First-principles data

* hexagonal La2O3 (space group P-3m1), +2% biaxial strain in the (11-20) plane, other dimensions held: DFT-PBEsol lowest zone-centre optic mode frequency (negative when imaginary) 97.05 cm⁻¹, average high-frequency dielectric constant 4.821, direction-averaged n(0) 2.196 [expt.: unstrained La2O3 (P-3m1): electronic permittivity = 4 (refractive index squared), refractive index = 2]
* Co4MoNb (space group No. 12): MACE-MPA-0 (machine-learned potential) lowest zone-centre optic mode frequency (negative when imaginary) 40.18 cm⁻¹
* Mg4Zn2Se5Te (space group P3m1): PET-MAD-S 1.6 (machine-learned potential) lowest zone-centre optic mode frequency (negative when imaginary) 28.45 cm⁻¹
* Mg2HfPb (space group P4/mmm): HSEsol lowest zone-centre optic mode frequency (negative when imaginary) 96.05 cm⁻¹